DFT results

[r2SCAN+rVV10] F-terminated amorphous HfO2 (6.7 F nm⁻²), surface Hf atom (bonded to 5 O and F, and to N of the adsorbate; 3.4 Å below the adsorbate-free surface's top heavy atom) beside intact adsorbed trisilylamine, adsorbed at an areal density of 0.84/nm² (remark: one small patch, and a learned potential made the glass; the surface is metastable, as it has a lower form): shortest bond length Hf-O = 1.98 Å, longest bond length Hf-O = 2.44 Å, bond length Hf-F = 2.07 Å, bond length Hf-N (to the adsorbate) = 2.54 Å